{"formula": "rhombohedral B17N15", "sg": "R3m", "case": "(11-20) slab, slab: large", "xc": "the study of adsorption in HSE06+D4 (starting from r²SCAN's structures)", "ΔE_H* (HSE06+D4) [eV]": 0.03}
{"formula": "monoclinic Cr3MnO6", "sg": "P21", "case": "(001) slab", "xc": "the study of adsorption in HSE06+D4 (starting from r²SCAN's structures)", "ΔE_H* (HSE06+D4) [eV]": -0.40}
{"formula": "Zr3In", "sg": "Pmma", "case": "(001) surface", "xc": "the study of adsorption in HSE06+D4 (starting from r²SCAN's structures)", "ΔE_H* (HSE06+D4) [eV]": -0.37}
{"formula": "orthorhombic AlInN2", "sg": "Pna21", "case": "(100) slab, slab: large", "xc": "the study of adsorption in HSE06+D4 (starting from r²SCAN's structures)", "ΔE_H* (HSE06+D4) [eV]": -1.44}